Formula  System  Method  Remark  Difference in gas-referenced transition-state energy between the covered and clean surfaces (covered − clean) [eV]
Langmuir–Hinshelwood step HCOOH* + Cl* → HCOO* + HCl* on the (110) surface of Mo precovered with 5.3 Cl per nm²  in-plane cell area 1.12 nm²  RPBE//rev-vdW-DF2  only an estimate, as no saddle converged  1.00
reaction Ru(C2H5)Cp(CO)2* + H* → RuCp(CO)2* + C2H6* on Ru(0001) precovered with 10.1 H per nm²  in-plane cell area 1.59 nm²  optB88-vdW//rev-vdW-DF2  the same calculation in rev-vdW-DF2 missed its lab check on clean surfaces' barriers; the barrier may be too high, as the path starts above the reactants' lowest state; the search may have missed a lower arrangement of the layer; the clean surface's cell may differ in width  0.39